Calculated properties

r²SCAN ΔSCF gives Cl on O's site next to F on O's site in monoclinic ZrO2 (P21/c) (charge +2, on the O site with 3 Zr at 2.05 to 2.16 Å, atom: Zr with 5 O at 2.01 to 2.27 Å, 1 F at 2.43 Å and 1 Cl at 2.44 Å, 2.4 Å from the defect) (remark: such values missed their lab check, which had only other elements) a core-level Zr 3d binding-energy shift (relative to the perfect crystal) of 0.51 eV, an initial-state part of the Zr 3d shift (relative to the perfect crystal) of 0.54 eV and a final-state (screening) part of the Zr 3d shift (relative to the perfect crystal) of -0.03 eV.